Task: estimate the r2SCAN result for a Ge-on-Al substitution (Ge_Al) (next to 6 Al and 8 Ni) in PtNi2CuAl4 [P4mm] (1 in 16).
Answer: density of states within about 0.4 eV of the Fermi level 0.325 states/eV per atom